Calculations on the tetragonal Bi<sub>4</sub>Ni (100) surface [P4/nbm] (13.0 Å film) with HISS+SOC (remark: doubtful: it includes the strain energy of another functional's geometry) yield an E<sub>surf</sub> of 0.26 J m⁻². With PBEsol+DMFT, we obtain for trigonal NTaV [P3m1] a largest lasting magnetic moment of any d shell in the paramagnetic regime of 0.180 μ_B and an instantaneous d-shell moment (maximum over sites) of 1.816 μ_B. Calculations on the monoclinic AgO<sub>2</sub>Sr (110) surface [C2/m] (8.6 Å film) with r²SCAN yield an E<sub>surf</sub> of 1.33 J m⁻². Calculations on the (11-20) surface of AgCrTe2 [R-3m] (7.9 Å film) with r²SCAN+rVV10 yield an EA of 5.04 eV. Calculations on an Ag<sub>Ti</sub> center in CsCl-type RuTi (1 in 16) with rev-vdW-DF2 yield a density of states N(E) averaged over approximately E<sub>F</sub> ± 0.4 eV of 0.358 states/eV per atom. With HISS, we obtain for tetragonal Ir<sub>4</sub>Mn [I4/m] (remark: not the ground state) a computed band gap of 0.00 eV. Calculations on CaAu2Zn2Ga2 [R-3m] with PBEsol yield a density of states N(E) averaged over approximately E<sub>F</sub> ± 0.4 eV of 0.361 states/eV per atom. Calculations on the rhombohedral AgPt<sub>2</sub>Sc<sub>4</sub> (0001) surface [R-3m] (22.2 Å film) with r²SCAN yield an E<sub>surf</sub> of 1.10 J m⁻². With PBEsol, we obtain for rhombohedral CdO<sub>3</sub>Sn [R3c] a ΔH<sub>f</sub> of -1.50 eV per atom. Calculations on a W<sub>Ti</sub> center in trigonal IrSiTi [P31m] (1 in 9) with r²SCAN+rVV10 yield a density of states N(E) averaged over approximately E<sub>F</sub> ± 0.4 eV of 0.568 states/eV per atom. As measured, Ca2SnO4 (Pbam) has a band gap of 5.05 eV. Calculations on Ca2SnO4 [Pbam] with PBEsol yield a computed band gap of 2.88 eV. Calculations on tetragonal Ge<sub>2</sub>MnPdSr [I-4m2] with PBEsol yield a lattice constant a of 4.253 angstrom, a length of lattice vector c of 10.52 angstrom, a theoretical density of 6.880 g/cm3, a mean nearest-neighbour (NN) spacing of 2.649 angstrom and a minimum nearest-neighbour distance of 2.489 angstrom. Calculations on the trigonal GaIO<sub>6</sub>Pb (11-20) surface [P312] (10.3 Å film) with r²SCAN+rVV10 yield an E<sub>surf</sub> of 1.21 J m⁻². With PET-MAD-S 1.6 (machine-learned potential), we obtain for tetragonal AgCdRbSe<sub>2</sub> [I-4m2] a G<sub>H</sub> of 11.38 GPa, a VRH-averaged elastic modulus E of 29.81 GPa, a Poisson's ratio (Voigt–Reuss–Hill average) of 0.309, a polycrystalline longitudinal sound velocity of 2.717 km s⁻¹, a polycrystalline transverse sound velocity of 1.428 km s⁻¹ and a Debye temperature from elastic wave velocities of 157.4 K. Calculations on a V<sub>Au</sub><sup>0</sup> center (site 1 of 3) in tetragonal AgAu<sub>4</sub>Sn<sub>3</sub>Sr<sub>2</sub> [P-4m2] (30-atom cell, from the pure elements) with OFR2 (remark: doubtful: it includes the strain energy of another functional's geometry) yield an E<sub>f</sub> of 0.85 eV. Calculations on triclinic Cd<sub>6</sub>Se<sub>5</sub>Te [P1] with HSE06 (remark: doubtful: it includes the strain energy of another functional's geometry) yield a ΔH<sub>f</sub> of -0.61 eV per atom.